Calculated properties

PHF4 (Fmm2) was studied in the Bethe-Salpeter equation for an X-ray absorption spectrum (on r²SCAN's bands), where its BSE absorption cross-section at the first P K-edge peak equals 0.58 Mb.

phosphorus trifluoride (Pnma) was studied in the Bethe-Salpeter equation for an X-ray absorption spectrum (on r²SCAN's bands), where its BSE absorption cross-section at the first P K-edge peak equals 1.25 Mb.